First-principles data

## the gas-phase dissociative ionization e⁻ + InMe3(OH2) → InMe2(OH2)⁺ + CH3 + 2 e⁻
CCSD(T)//ωB97X-D3(BJ) results
remark: not checked against measurements
thermochemical threshold energy at 0 K: 7.98 eV

## the gas-phase dissociative electron attachment e⁻ + Ni(C2H4)(CO)3 → Ni(C2H4)(CO)2⁻ + CO
ωB97M-V//ωB97X-D3(BJ) results
remark: not checked against measurements; the double hybrid and the other functionals disagree
thermochemical threshold energy at 0 K: 0.38 eV

## gas-phase dissociative ionization e⁻ + AsEt → As⁺ + C2H5 + 2 e⁻
CCSD(T)//ωB97X-D3(BJ) results
remark: not checked against measurements; an atom's spin-orbit lowering may be too small
thermochemical threshold energy at 0 K: 11.94 eV

## gas-phase dissociative ionization e⁻ + AlCl3(NHMe2) → AlCl2(NHMe2) + Cl⁺ + 2 e⁻
r2SCAN-D4//ωB97X-D3(BJ) results
remark: not checked against measurements
thermochemical threshold energy at 0 K: 18.32 eV

## the gas-phase dissociative ionization e⁻ + TeHMe → TeMe + H⁺ + 2 e⁻
r2SCAN-D4//ωB97X-D3(BJ) results
remark: not checked against measurements
thermochemical threshold energy at 0 K: 16.25 eV

## gas-phase dissociative ionization e⁻ + tBu-dad → (CH3)3CNCHCHNC(CH2)(CH3)2 + H⁺ + 2 e⁻, parent molecule: 1,4-di-tert-butyl-1,4-diazabutadiene
B2GP-PLYP-D3(BJ)//ωB97X-D3(BJ) results
remark: this method's mean absolute error is over its lab check's limit
thermochemical threshold energy at 0 K: 17.83 eV

## gas-phase electron-impact dissociative ionization As(NH2) + e⁻ → NH2⁺ + As + 2e⁻
r2SCAN-D4//ωB97X-D3(BJ) results
remark: not checked against measurements; a ground state's spin is unsure
thermochemical threshold energy at 0 K: 13.68 eV

## the gas-phase dissociative electron attachment e⁻ + CF3CH=CF2 → CF3CCF2⁻ + H, parent molecule: 1,1,3,3,3-pentafluoropropene
ωB97M-V//ωB97X-D3(BJ) results
remark: not checked against measurements
thermochemical threshold energy at 0 K: 2.02 eV